Relaxed structures from a DFT study of these cases:
- an O vacancy with added 2 H near the interface of Si4O5N2 on Si(001)
- an O vacancy near the interface of Si4O5N2 on Si(001)

They can include metastable forms and reference structures, such as a clean host or a free molecule. Learned potentials proposed many of the starting structures, and made any amorphous part.

A periodic cell (H8N22O53Si154, charge +2), relaxed in r2SCAN:
237
Lattice="11.5491 0 0 0 11.5491 0 -0.5436 -0.5228 28.8671" pbc="T T T"
O 10.911 7.363 0.165
O 3.313 11.345 0.307
O 0.429 11.361 0.266
Si 10.331 11.451 0.489
Si 2.225 3.582 0.637
Si 9.306 3.902 0.618
O 5.171 6.059 0.585
Si 4.589 7.567 0.648
Si 4.957 11.303 0.629
Si 5.227 3.327 0.824
Si 9.466 7.489 1.022
Si 2.287 7.612 1.01
Si 1.864 11.373 1.126
Si 9.571 1.817 1.804
O 5.572 8.109 1.826
Si 5.48 5.273 2.039
Si 1.798 5.544 2.008
Si 9.557 9.62 1.962
Si 5.496 1.498 2.132
Si 1.845 1.854 2.22
Si 9.369 5.564 2.264
Si 5.544 9.697 2.284
Si 1.825 9.441 2.377
Si 7.593 1.735 3.261
Si 11.361 1.874 3.404
Si 7.379 5.633 3.438
Si 11.412 5.575 3.427
Si 7.62 9.676 3.392
Si 3.648 5.576 3.498
Si 11.344 9.467 3.51
Si 3.7 1.742 3.624
Si 3.696 9.578 3.735
Si 7.495 3.661 4.733
Si 7.493 7.632 4.714
Si 7.583 -0.05 4.819
Si 11.356 7.509 4.811
Si 11.364 11.458 4.774
Si 3.696 3.7 4.91
Si 11.377 3.713 4.855
Si 3.696 7.523 4.87
Si 3.64 -0.089 5.041
Si 9.405 7.532 6.134
Si 9.478 -0.106 6.186
Si 1.742 3.682 6.232
Si 5.639 3.671 6.212
Si 9.412 3.701 6.159
Si 1.734 7.533 6.184
Si 5.633 7.558 6.186
Si 1.664 11.433 6.242
Si 5.653 11.426 6.213
Si 5.642 5.623 7.549
Si 9.413 5.626 7.537
Si 1.7 9.472 7.526
Si 5.606 9.481 7.546
Si 9.438 9.476 7.502
Si 1.714 1.773 7.601
Si 5.616 1.761 7.585
Si 9.448 1.788 7.562
Si 1.738 5.623 7.577
Si 3.667 1.729 8.906
Si 7.527 1.743 8.93
Si 11.355 1.762 8.949
Si 3.692 5.616 8.914
Si 7.527 5.616 8.946
Si 11.345 5.616 8.925
Si 3.637 9.481 8.86
Si 7.528 9.477 8.898
Si 11.349 9.47 8.894
Si 3.673 3.645 10.245
Si 3.645 7.584 10.245
Si -0.189 -0.182 10.301
Si 7.509 -0.177 10.307
Si -0.189 3.671 10.287
Si 7.51 3.658 10.265
Si -0.186 7.573 10.267
Si 7.518 7.57 10.272
Si 3.643 11.358 10.273
Si 5.549 -0.194 11.648
Si 1.76 3.624 11.617
Si 5.584 3.638 11.614
Si 9.42 3.605 11.61
Si 1.733 7.536 11.65
Si 5.567 7.635 11.599
Si 9.447 7.585 11.622
Si 1.746 -0.204 11.675
Si 9.438 -0.186 11.669
Si 9.454 5.581 12.817
Si 5.494 5.652 12.808
Si 1.74 5.549 12.937
Si 1.744 1.718 13.04
Si 5.556 1.708 13.015
Si 9.425 1.712 13.055
Si 1.784 9.438 13.082
Si 5.595 9.497 13.106
Si 9.421 9.473 13.073
Si 7.469 5.699 13.987
Si -0.233 5.386 14.207
Si 3.669 5.625 14.29
Si 7.472 1.639 14.399
Si -0.186 1.684 14.417
Si 3.662 1.785 14.426
Si -0.184 9.377 14.397
Si 3.697 9.434 14.526
Si 7.532 9.559 14.526
Si 7.28 3.791 15.241
Si -0.19 7.304 15.494
Si 7.432 7.454 15.54
Si 3.579 3.768 15.745
Si -0.167 -0.262 15.806
Si 3.777 -0.12 15.817
Si -0.291 3.575 15.811
Si 3.689 7.436 15.841
Si 7.573 -0.116 16.136
Si 9.017 3.74 16.692
Si 9.382 6.92 16.653
Si 5.603 4.362 16.785
Si 5.699 6.708 16.924
Si 1.633 6.854 16.868
Si 1.783 0.208 16.986
H 1.725 1.706 17.031
Si 1.662 4.365 17.045
Si 5.53 -0.048 17.432
N 9.206 5.303 17.397
Si 9.73 0.021 17.474
O 8.257 2.587 17.672
O 1.346 7.879 18.18
O 6.08 3.888 18.319
N 9.616 7.555 18.274
O 5.202 10.105 18.309
O 6.154 6.866 18.508
O 10.293 1.131 18.581
N 5.608 1.281 18.576
Si 6.892 2.511 18.604
O 1.909 3.789 18.562
O 9.885 10.216 18.732
Si 9.598 5.936 18.904
Si 1.905 0.162 19.313
Si 9.145 8.722 19.322
O 11.052 5.468 19.453
Si 1.786 8.268 19.652
O 3.331 8.702 19.736
Si 4.352 9.98 19.694
N 3.492 -0.078 19.882
Si 6.985 6.988 19.881
N 7.581 8.664 19.893
N 1.088 1.582 19.974
N 1.052 9.978 20.046
Si 4.517 1.363 20.054
Si 10.929 1.449 20.065
O 7.575 2.302 20.052
Si 2.016 3.15 20.056
N 8.425 5.954 20.134
Si 10.857 10.211 20.176
N 3.553 2.681 20.553
O 7.552 -0.301 20.743
O 1.305 7.088 20.662
O 10.157 8.859 20.653
Si 0.38 5.692 20.807
O 10.648 0.044 20.914
O 10.242 2.602 20.936
O 5.352 9.751 20.936
O 1.309 4.349 20.99
H 6.046 6.792 20.98
H 1.348 10.118 21.026
Si 6.965 9.777 21.062
Si 7.137 1.228 21.211
N 5.493 1.372 21.451
Si 8.988 5.679 21.745
N 10.726 5.928 22.027
Si 4.648 2.855 22.232
Si 9.317 2.722 22.298
O 8.649 4.186 22.259
O 8.151 1.613 22.416
O 7.406 9.299 22.548
O 8.08 6.733 22.561
H 0.838 10.695 22.939
Si 7.256 7.883 23.326
O 5.661 7.54 23.36
O 3.847 2.017 23.498
O 10.27 2.497 23.574
H 1.293 4.763 23.726
Si 11.014 6.236 23.701
O 11.019 7.871 24.023
H 6.998 4.573 24.238
Si 1.142 -0.413 24.308
N 0.881 5.488 24.301
O 3.227 8.158 24.317
O 2.664 -0.047 24.529
O 9.69 5.71 24.47
Si 4.732 7.576 24.681
O 0.147 0.71 24.836
Si 3.719 1.178 24.852
N 7.879 7.845 24.92
Si 10.485 1.788 25.005
N 7.118 5.044 25.128
Si 8.39 6.164 25.329
Si 10.84 8.798 25.334
N 0.885 9.649 25.343
O 5.052 0.428 25.388
O 4.609 6.098 25.357
O 9.813 10.017 25.363
O 9.204 0.987 25.568
Si 2.271 8.495 25.575
N 5.386 8.687 25.816
O 10.885 2.93 26.037
Si 1.353 5.565 25.966
Si 7.069 8.899 26.048
N 7.294 10.61 26.032
O 3.107 2.037 26.092
Si 8.905 -0.459 26.231
Si 5.749 5.207 26.152
O 1.783 7.117 26.197
H 0.923 10.077 26.283
O 2.506 4.534 26.406
Si 5.97 0.008 26.664
O 10.845 7.974 26.697
O 2.973 9.403 26.681
N 5.14 3.735 26.791
Si 3.447 3.343 27.011
N 0.02 5.329 27.024
N 8.868 6.204 26.951
Si 4.494 9.159 27.196
O 6.555 1.356 27.346
Si -0.388 3.704 27.419
O 6.298 6.102 27.398
Si 10.452 6.558 27.442
O 7.461 8.433 27.557
O 9.297 -0.499 27.798
Si 6.127 2.825 27.938
N 5.11 10.613 27.868
Si 7.624 6.844 27.966
O 0.765 2.868 28.16
O 4.398 7.931 28.215
O 7.494 3.522 28.451
O 9.967 3.731 28.466
H 1.22 7.339 28.523
N 3.224 3.022 28.718

A periodic cell (H8N22O53Si154, charge +4), relaxed in HSE06:
237
Lattice="11.5491 0 0 0 11.5491 0 -0.5436 -0.5228 28.8671" pbc="T T T"
O 10.921 7.389 0.186
O 3.31 11.341 0.315
O 0.427 11.366 0.283
Si 10.335 11.454 0.529
Si 9.311 3.899 0.636
O 5.173 6.068 0.599
Si 2.212 3.6 0.679
Si 4.586 7.572 0.67
Si 4.946 11.306 0.66
Si 5.216 3.343 0.867
Si 9.48 7.505 1.05
Si 2.289 7.607 1.049
Si 1.863 11.373 1.141
Si 9.577 1.82 1.83
O 5.602 8.124 1.807
Si 1.799 5.546 2.05
Si 9.563 9.629 1.996
Si 5.484 5.294 2.06
Si 5.493 1.502 2.152
Si 1.849 1.852 2.237
Si 9.38 5.567 2.274
Si 5.55 9.697 2.303
Si 1.824 9.445 2.397
Si 7.597 1.73 3.274
Si 11.367 1.87 3.424
Si 7.623 9.675 3.411
Si 3.655 5.575 3.521
Si 7.39 5.631 3.45
Si 11.412 5.572 3.451
Si 11.35 9.464 3.535
Si 3.7 1.737 3.643
Si 3.7 9.568 3.745
Si 7.5 3.655 4.739
Si 7.499 7.628 4.723
Si 7.587 -0.052 4.833
Si 11.361 7.503 4.828
Si 11.37 11.454 4.788
Si 3.704 3.694 4.923
Si 11.382 3.707 4.87
Si 3.701 7.518 4.885
Si 3.647 11.45 5.052
Si 9.409 7.522 6.141
Si 1.75 3.673 6.238
Si 5.648 3.659 6.218
Si 9.415 3.689 6.164
Si 1.739 7.521 6.193
Si 5.641 7.548 6.192
Si 1.671 11.421 6.249
Si 5.66 11.415 6.22
Si 9.484 11.433 6.193
Si 5.649 5.61 7.549
Si 9.417 5.613 7.536
Si 1.707 9.459 7.528
Si 5.615 9.468 7.548
Si 9.443 9.464 7.503
Si 5.624 1.748 7.587
Si 1.722 1.761 7.602
Si 9.453 1.777 7.564
Si 1.745 5.61 7.579
Si 3.675 1.711 8.902
Si 7.534 1.724 8.928
Si 11.361 1.745 8.943
Si 3.7 5.598 8.91
Si 7.533 5.598 8.941
Si 11.349 5.599 8.918
Si 3.644 9.462 8.856
Si 7.537 9.458 8.897
Si 11.353 9.453 8.889
Si 3.681 3.626 10.235
Si 3.653 7.563 10.237
Si 7.517 3.64 10.255
Si -0.183 3.654 10.275
Si 7.527 7.548 10.264
Si -0.181 7.553 10.255
Si -0.183 11.348 10.289
Si 3.65 11.338 10.263
Si 7.518 11.351 10.301
Si 1.767 3.603 11.598
Si 5.592 3.615 11.598
Si 9.427 3.584 11.594
Si 1.737 7.51 11.632
Si 5.576 7.608 11.585
Si 9.457 7.554 11.61
Si 5.557 11.328 11.633
Si 9.449 -0.21 11.657
Si 1.751 11.32 11.657
Si 5.508 5.624 12.79
Si 9.469 5.552 12.808
Si 1.747 5.525 12.918
Si 1.744 1.694 13.013
Si 5.562 1.681 12.99
Si 9.433 1.692 13.032
Si 1.787 9.409 13.056
Si 9.433 9.442 13.051
Si 5.602 9.468 13.085
Si 7.481 5.668 13.969
Si -0.216 5.351 14.197
Si 3.678 5.6 14.261
Si 7.479 1.617 14.369
Si -0.182 1.664 14.392
Si 3.663 1.763 14.387
Si -0.176 9.331 14.373
Si 3.698 9.387 14.491
Si 7.543 9.516 14.495
Si 7.3 3.76 15.229
Si -0.174 7.264 15.485
Si 7.449 7.419 15.521
Si 3.589 3.738 15.703
Si 3.762 -0.156 15.756
Si -0.27 3.54 15.805
Si 3.703 7.399 15.816
Si -0.181 11.254 15.759
Si 7.59 -0.151 16.08
Si 9.395 6.878 16.633
Si 9.04 3.716 16.676
Si 5.6 4.346 16.738
Si 1.657 6.803 16.842
Si 1.768 0.19 16.921
Si 5.712 6.682 16.898
H 1.722 1.686 17.03
Si 1.698 4.319 17.024
Si 5.532 -0.113 17.324
Si 9.728 -0.02 17.438
N 9.22 5.268 17.397
O 8.272 2.581 17.699
O 1.372 7.813 18.173
O 6.025 3.851 18.3
N 9.617 7.517 18.26
O 5.205 10.082 18.266
N 5.609 1.252 18.498
O 6.157 6.83 18.493
O 10.274 1.076 18.579
Si 6.889 2.515 18.554
O 2.023 3.719 18.563
O 9.88 10.174 18.714
Si 9.599 5.909 18.896
Si 1.853 0.092 19.238
Si 9.145 8.681 19.299
O 11.045 5.436 19.474
Si 1.793 8.219 19.632
Si 4.354 9.937 19.634
O 3.331 8.68 19.73
N 3.473 -0.1 19.8
Si 4.534 1.268 19.847
Si 6.992 6.961 19.857
N 7.578 8.642 19.874
N 1.061 1.534 19.961
Si 1.9 3.106 20.035
N 1.056 9.952 20.01
Si 10.89 1.385 20.058
O 7.451 2.295 20.059
N 8.43 5.939 20.135
Si 10.852 10.162 20.14
N 3.475 2.558 20.639
O 10.162 8.814 20.627
O 7.545 -0.327 20.743
O 1.317 7.055 20.664
Si 0.361 5.688 20.821
O 10.651 -0.019 20.905
O 10.192 2.519 20.947
O 5.346 9.78 20.892
O 1.278 4.305 20.985
H 6.047 6.772 20.958
Si 6.959 9.732 21.042
H 1.339 10.086 20.994
Si 7.158 1.18 21.191
N 5.45 1.252 21.383
Si 8.987 5.685 21.753
N 10.723 5.929 22.047
Si 4.242 2.136 22.076
O 8.639 4.177 22.243
Si 9.292 2.711 22.314
O 8.071 1.637 22.427
O 7.375 9.282 22.532
O 8.057 6.727 22.551
H 0.848 10.706 22.928
Si 7.242 7.872 23.334
O 5.649 7.532 23.363
O 3.925 2.176 23.604
O 10.219 2.475 23.594
Si 11.005 6.264 23.728
H 1.109 4.653 23.839
O 11.027 7.893 24.045
Si 1.126 -0.392 24.297
N 0.873 5.511 24.319
O 3.239 8.164 24.32
O 2.65 0.091 24.407
H 7.122 4.474 24.352
O 9.664 5.734 24.456
Si 4.74 7.581 24.701
O 0.144 0.733 24.822
N 7.865 7.856 24.922
Si 3.698 1.191 24.988
Si 10.477 1.798 25.041
N 7.135 5.056 25.174
N 0.907 9.689 25.34
O 5.033 0.439 25.413
O 4.632 6.097 25.361
Si 8.395 6.193 25.358
Si 10.854 8.821 25.36
O 9.818 10.029 25.393
O 9.215 0.992 25.617
Si 2.285 8.513 25.575
N 5.384 8.698 25.827
O 10.922 2.952 26.032
Si 1.344 5.594 25.993
N 7.291 10.627 26.04
O 3.077 2.101 26.128
Si 7.065 8.911 26.061
Si 5.763 5.224 26.192
O 1.778 7.146 26.189
Si 8.908 -0.457 26.278
H 0.952 10.105 26.284
O 2.509 4.571 26.417
Si 5.977 0.005 26.71
O 10.881 7.997 26.714
O 2.989 9.446 26.652
N 5.136 3.755 26.817
N 0.018 5.347 27.044
N 8.888 6.255 26.965
Si 3.442 3.411 27.082
Si 4.49 9.164 27.216
O 6.526 1.377 27.348
Si -0.387 3.719 27.437
O 6.318 6.132 27.414
Si 10.469 6.59 27.472
O 7.463 8.456 27.563
O 9.282 11.041 27.836
N 5.106 10.615 27.885
Si 6.113 2.835 27.983
Si 7.643 6.876 27.993
O 0.768 2.901 28.184
O 4.349 7.931 28.212
O 9.939 3.717 28.438
O 7.482 3.514 28.487
H 1.239 7.307 28.549
N 3.215 3.054 28.756

A periodic cell (H8N22O53Si154, charge +3, net moment 1 μB), relaxed in HSE06:
237
Lattice="11.5491 0 0 0 11.5491 0 -0.5436 -0.5228 28.8671" pbc="T T T"
O 10.92 7.371 0.176
O 3.31 11.348 0.32
O 0.425 11.373 0.289
Si 10.332 11.459 0.522
Si 9.309 3.899 0.627
O 5.174 6.073 0.603
Si 4.949 11.31 0.646
Si 2.221 3.599 0.665
Si 4.59 7.578 0.673
Si 5.213 3.344 0.848
Si 9.479 7.501 1.036
Si 2.29 7.613 1.043
Si 1.863 11.381 1.142
Si 9.576 1.824 1.829
O 5.587 8.124 1.831
Si 1.804 5.549 2.042
Si 9.564 9.628 1.985
Si 5.492 1.508 2.144
Si 5.481 5.29 2.056
Si 1.852 1.861 2.236
Si 9.379 5.568 2.268
Si 5.547 9.706 2.3
Si 1.825 9.449 2.394
Si 7.594 1.738 3.271
Si 11.367 1.879 3.421
Si 7.389 5.635 3.446
Si 11.414 5.578 3.445
Si 7.624 9.681 3.405
Si 3.655 5.583 3.519
Si 11.348 9.471 3.53
Si 3.703 1.746 3.64
Si 3.699 9.581 3.746
Si 7.499 3.663 4.74
Si 7.499 7.635 4.719
Si 11.369 -0.086 4.785
Si 7.586 -0.045 4.829
Si 11.36 7.51 4.824
Si 3.703 3.703 4.923
Si 11.381 3.717 4.868
Si 3.701 7.528 4.883
Si 3.645 -0.087 5.053
Si 9.408 7.533 6.14
Si 9.482 -0.104 6.192
Si 1.748 3.684 6.239
Si 5.646 3.671 6.219
Si 9.415 3.7 6.165
Si 1.738 7.533 6.193
Si 5.641 7.559 6.191
Si 1.669 11.434 6.249
Si 5.659 11.426 6.22
Si 9.416 5.625 7.539
Si 1.705 9.472 7.529
Si 5.613 9.481 7.549
Si 9.442 9.476 7.503
Si 1.719 1.774 7.605
Si 5.622 1.76 7.588
Si 9.452 1.788 7.566
Si 1.743 5.623 7.581
Si 5.647 5.623 7.551
Si 3.672 1.726 8.905
Si 7.532 1.739 8.931
Si 11.359 1.76 8.948
Si 3.698 5.614 8.914
Si 7.531 5.614 8.945
Si 11.348 5.614 8.923
Si 3.642 9.478 8.858
Si 7.535 9.474 8.899
Si 11.352 9.468 8.892
Si 3.679 3.641 10.239
Si 3.649 7.581 10.241
Si -0.185 -0.185 10.296
Si 7.515 -0.182 10.305
Si -0.185 3.669 10.281
Si 7.515 3.655 10.259
Si -0.183 7.571 10.261
Si 7.524 7.566 10.268
Si 3.648 11.354 10.269
Si 5.554 -0.202 11.64
Si 1.765 3.62 11.607
Si 5.59 3.631 11.604
Si 9.425 3.601 11.601
Si 1.736 7.53 11.64
Si 5.572 7.63 11.59
Si 9.453 7.578 11.616
Si 1.749 -0.21 11.666
Si 9.445 -0.191 11.664
Si 5.501 5.645 12.792
Si 9.464 5.574 12.81
Si 1.745 5.544 12.925
Si 1.745 1.713 13.025
Si 5.561 1.701 13
Si 9.43 1.71 13.042
Si 1.786 9.43 13.069
Si 5.599 9.489 13.095
Si 9.426 9.465 13.063
Si 7.474 5.692 13.969
Si -0.224 5.375 14.2
Si 3.676 5.618 14.269
Si 7.476 1.636 14.381
Si -0.184 1.683 14.402
Si 3.665 1.78 14.403
Si -0.18 9.361 14.385
Si 3.698 9.416 14.507
Si 7.537 9.547 14.512
Si 7.291 3.786 15.227
Si -0.181 7.289 15.489
Si 7.44 7.44 15.523
Si 3.585 3.759 15.716
Si -0.175 -0.269 15.777
Si 3.768 -0.131 15.783
Si -0.281 3.566 15.805
Si 3.7 7.42 15.821
Si 7.576 -0.121 16.106
Si 9.386 6.901 16.638
Si 9.025 3.736 16.68
Si 5.602 4.361 16.752
Si 1.65 6.829 16.847
Si 1.773 0.214 16.945
Si 5.708 6.7 16.907
H 1.722 1.712 17.012
Si 1.683 4.346 17.028
Si 5.524 -0.069 17.382
N 9.214 5.291 17.398
Si 9.727 0.011 17.451
O 8.254 2.584 17.667
O 1.372 7.842 18.172
O 6.047 3.869 18.298
N 9.607 7.545 18.26
O 5.202 10.101 18.285
N 5.596 1.272 18.543
O 6.161 6.858 18.495
O 10.282 1.11 18.577
Si 6.885 2.513 18.57
O 1.975 3.76 18.555
O 9.88 10.203 18.714
Si 9.596 5.936 18.899
Si 1.877 0.134 19.268
Si 9.142 8.712 19.304
O 11.045 5.468 19.466
Si 1.793 8.249 19.635
O 3.331 8.7 19.732
Si 4.351 9.969 19.661
N 3.479 -0.083 19.831
Si 6.991 6.992 19.863
N 7.578 8.671 19.881
Si 4.517 1.32 19.953
N 1.076 1.568 19.955
O 7.524 2.303 20.039
Si 1.961 3.136 20.041
N 1.056 9.974 20.013
Si 10.913 1.423 20.056
N 8.429 5.966 20.135
Si 10.857 10.194 20.142
N 3.511 2.622 20.593
O 10.162 8.846 20.626
O 1.311 7.083 20.66
O 7.532 -0.299 20.753
Si 0.371 5.702 20.812
O 10.658 0.016 20.899
O 10.222 2.559 20.945
O 5.344 9.776 20.911
O 1.294 4.339 20.978
H 6.046 6.799 20.962
H 1.342 10.11 20.995
Si 6.956 9.767 21.053
Si 7.138 1.225 21.194
N 5.467 1.355 21.405
Si 8.989 5.697 21.748
N 10.726 5.942 22.037
Si 4.463 2.592 22.112
O 8.65 4.192 22.24
Si 9.303 2.725 22.303
O 8.1 1.647 22.416
O 7.383 9.293 22.538
O 8.062 6.735 22.556
H 0.861 10.678 22.927
Si 7.243 7.883 23.33
O 5.65 7.54 23.365
O 3.867 2.087 23.543
O 10.229 2.493 23.59
Si 11.006 6.26 23.716
H 1.171 4.691 23.786
O 11.022 7.888 24.043
Si 1.139 -0.412 24.294
H 7.079 4.515 24.309
N 0.871 5.503 24.309
O 3.235 8.159 24.326
O 2.656 0.015 24.48
O 9.669 5.732 24.456
Si 4.738 7.583 24.698
O 0.136 0.71 24.795
Si 3.711 1.189 24.904
N 7.864 7.856 24.921
Si 10.484 1.786 25.019
N 7.13 5.055 25.159
Si 8.391 6.19 25.344
N 0.899 9.668 25.344
O 5.044 0.438 25.392
O 4.628 6.101 25.363
Si 10.851 8.811 25.359
O 9.814 10.018 25.402
O 9.218 0.986 25.602
Si 2.277 8.499 25.579
N 5.383 8.697 25.828
O 10.929 2.924 26.032
Si 1.343 5.575 25.977
N 7.291 10.625 26.043
O 3.106 2.072 26.101
Si 7.064 8.912 26.058
Si 5.761 5.221 26.18
O 1.778 7.125 26.19
Si 8.906 -0.456 26.27
H 0.948 10.095 26.282
O 2.503 4.547 26.404
Si 5.965 0.013 26.683
O 10.875 7.981 26.712
O 2.977 9.413 26.676
N 5.138 3.753 26.81
Si 3.445 3.377 27.042
N 0.015 5.33 27.032
N 8.881 6.241 26.956
Si 4.49 9.164 27.213
O 6.527 1.372 27.348
Si -0.389 3.704 27.425
O 6.315 6.122 27.412
Si 10.464 6.572 27.459
O 7.463 8.45 27.56
O 9.283 -0.498 27.832
N 5.101 10.621 27.876
Si 6.112 2.832 27.966
Si 7.64 6.868 27.979
O 0.758 2.89 28.191
O 4.379 7.94 28.229
O 9.935 3.709 28.429
O 7.476 3.513 28.489
H 1.234 7.315 28.546
N 3.216 3.046 28.734

A periodic cell (H8N22O53Si154, charge +2), relaxed in HSE06:
237
Lattice="11.5491 0 0 0 11.5491 0 -0.5436 -0.5228 28.8671" pbc="T T T"
O 10.901 7.267 0.132
O 0.387 11.332 0.284
O 3.269 11.29 0.308
Si 9.288 3.8 0.54
Si 10.294 11.4 0.521
O 5.13 6.016 0.588
Si 4.908 11.239 0.63
Si 2.189 3.551 0.686
Si 4.547 7.522 0.659
Si 5.166 3.279 0.827
Si 9.468 7.431 1.001
Si 2.257 7.564 1.051
Si 1.826 11.335 1.134
Si 9.561 1.772 1.822
O 5.578 8.08 1.783
Si 5.46 5.231 2.034
Si 9.554 9.56 1.972
Si 5.468 1.448 2.128
Si 1.796 5.505 2.059
Si 1.837 1.809 2.247
Si 9.388 5.484 2.203
Si 5.53 9.652 2.28
Si 1.804 9.41 2.395
Si 7.575 1.702 3.26
Si 11.351 1.845 3.423
Si 11.396 5.538 3.437
Si 7.396 5.582 3.402
Si 7.611 9.637 3.391
Si 3.656 5.549 3.523
Si 11.331 9.439 3.533
Si 3.696 1.707 3.643
Si 3.689 9.547 3.738
Si 7.495 3.634 4.731
Si 7.502 7.589 4.698
Si 7.583 -0.081 4.819
Si 11.352 7.478 4.821
Si 11.362 11.436 4.792
Si 3.705 3.671 4.924
Si 11.376 3.688 4.871
Si 3.701 7.501 4.884
Si 3.648 11.427 5.057
Si 9.405 7.519 6.14
Si 1.75 3.673 6.242
Si 5.65 3.661 6.221
Si 9.411 3.688 6.166
Si 1.736 7.52 6.192
Si 5.648 7.543 6.186
Si 5.664 11.414 6.226
Si 9.477 11.433 6.197
Si 1.672 11.423 6.256
Si 9.421 5.618 7.543
Si 1.714 9.464 7.538
Si 9.448 9.468 7.51
Si 1.732 1.77 7.615
Si 5.635 1.757 7.598
Si 9.458 1.783 7.573
Si 1.751 5.617 7.585
Si 5.655 5.617 7.556
Si 5.628 9.47 7.555
Si 3.688 1.749 8.924
Si 7.545 1.753 8.948
Si 3.706 5.628 8.922
Si 11.358 5.625 8.928
Si 3.658 9.489 8.871
Si 7.548 9.484 8.913
Si 11.363 9.479 8.903
Si 11.371 1.774 8.958
Si 7.54 5.625 8.954
Si -0.166 -0.166 10.31
Si 3.672 -0.173 10.284
Si 7.537 -0.165 10.322
Si -0.166 3.69 10.295
Si 3.699 3.672 10.267
Si 7.534 3.677 10.279
Si -0.165 7.583 10.272
Si 3.671 7.594 10.258
Si 7.544 7.579 10.283
Si 9.449 3.645 11.622
Si 1.781 3.662 11.635
Si 5.616 3.681 11.635
Si 9.476 7.608 11.632
Si 5.596 7.66 11.61
Si 1.774 -0.169 11.684
Si 5.58 -0.163 11.663
Si 9.469 -0.155 11.685
Si 1.755 7.563 11.655
Si 9.499 5.617 12.844
Si 5.561 5.694 12.846
Si 5.587 1.752 13.022
Si 1.77 5.592 12.961
Si 1.76 1.758 13.056
Si 9.453 1.76 13.059
Si 1.812 9.47 13.08
Si 5.634 9.524 13.111
Si 9.462 9.498 13.079
Si 7.538 5.776 14.045
Si -0.196 5.456 14.254
Si 3.715 5.67 14.297
Si -0.171 1.734 14.436
Si 7.501 1.718 14.401
Si 3.691 1.821 14.429
Si -0.141 9.435 14.408
Si 3.727 9.459 14.516
Si 7.574 9.62 14.522
Si 7.349 3.86 15.29
Si -0.103 7.381 15.541
Si 7.559 7.546 15.598
Si 3.637 3.812 15.742
Si -0.198 -0.206 15.813
Si 3.766 -0.097 15.802
Si -0.25 3.633 15.835
Si 3.77 7.472 15.851
Si 7.635 -0.032 16.084
Si 9.083 3.872 16.754
Si 5.644 4.449 16.797
Si 9.516 7.094 16.794
Si 5.805 6.8 16.944
Si 1.731 6.865 16.892
Si 1.764 0.219 16.969
H 1.747 1.717 17.049
Si 1.727 4.375 17.047
Si 5.586 -0.041 17.322
N 9.302 5.441 17.43
Si 9.699 -0.033 17.525
O 8.332 2.762 17.796
O 1.47 7.818 18.249
O 5.327 10.121 18.241
O 6.052 3.947 18.346
N 5.665 1.341 18.448
O 6.284 7.011 18.513
N 9.813 7.637 18.459
O 9.632 10.221 18.526
Si 6.922 2.606 18.607
O 1.997 3.756 18.563
O 10.245 1.078 18.652
Si 9.703 6.004 18.962
Si 1.888 0.082 19.296
H 0.362 9.886 19.252
O 11.131 5.429 19.481
Si 9.406 8.929 19.465
Si 4.444 9.975 19.603
N 3.554 -0.081 19.663
Si 1.886 8.254 19.713
O 3.429 8.7 19.74
Si 4.567 1.347 19.801
Si 7.136 7.086 19.884
N 1.067 1.531 19.965
Si 1.952 3.083 20.029
N 7.817 8.692 20.035
N 1.092 9.972 19.976
Si 10.895 1.342 20.118
O 7.409 2.332 20.121
N 8.477 5.945 20.129
N 3.502 2.547 20.572
O 1.372 7.07 20.726
O 7.595 -0.274 20.841
Si 0.43 5.671 20.836
O 10.389 9.07 20.847
O 5.44 9.761 20.849
H 6.148 6.875 20.944
O 10.155 2.509 20.961
O 1.333 4.295 21.004
O 10.753 0.05 21.114
Si 7.043 9.777 21.095
Si 7.052 1.208 21.247
N 5.372 1.17 21.356
Si -0.091 10.189 21.388
Si 8.992 5.672 21.73
N 10.733 5.88 22.026
H 2.887 0.549 22.064
Si 3.882 1.633 22.067
O 8.599 4.191 22.233
Si 9.22 2.711 22.294
O 7.977 1.685 22.482
O 8.107 6.736 22.562
O 7.335 9.3 22.625
O 5.64 7.449 23.348
Si 7.226 7.843 23.322
O 3.918 2.046 23.64
O 10.117 2.526 23.615
H 1.215 4.693 23.695
Si 10.96 6.167 23.701
Si 0.971 10.922 23.888
O 10.917 7.798 24.008
O 2.434 -0.052 24.31
H 7.043 4.411 24.301
N 0.838 5.428 24.277
O 3.203 8.048 24.269
O -0.078 0.476 24.378
O 9.639 5.631 24.465
Si 4.708 7.491 24.663
Si 3.548 1.039 24.896
Si 10.455 1.647 24.913
N 7.816 7.773 24.929
N 7.085 4.963 25.145
N 0.842 9.552 25.141
O 4.586 6.014 25.339
Si 8.343 6.103 25.322
Si 10.795 8.712 25.331
O 4.846 0.217 25.39
O 9.761 9.915 25.446
Si 2.218 8.401 25.496
O 9.206 0.894 25.6
N 5.322 8.611 25.809
Si 1.304 5.479 25.938
O -0.44 2.649 25.98
H 0.955 10.133 25.985
N 7.227 10.547 26.029
O 3.001 1.931 26.12
Si 7.004 8.828 26.052
Si 5.711 5.131 26.158
O 1.748 7.031 26.157
Si 8.847 11.014 26.274
O 2.45 4.437 26.366
Si 5.866 -0.096 26.643
O 2.893 9.347 26.591
O 10.867 7.862 26.672
N 5.07 3.663 26.778
N 8.832 6.16 26.938
Si 3.381 3.268 27.016
N -0.046 5.194 26.962
Si 4.396 9.085 27.171
O 6.415 1.288 27.266
Si -0.409 3.543 27.337
O 6.27 6.028 27.397
Si 10.427 6.455 27.414
O 7.397 8.369 27.557
O 9.209 10.988 27.844
Si 6.038 2.738 27.929
N 5.03 10.522 27.859
Si 7.594 6.786 27.961
O 9.815 3.506 28.211
O 4.269 7.864 28.189
O 0.688 2.829 28.253
O 7.394 3.405 28.487
H 1.205 7.248 28.548
N 3.164 2.978 28.72
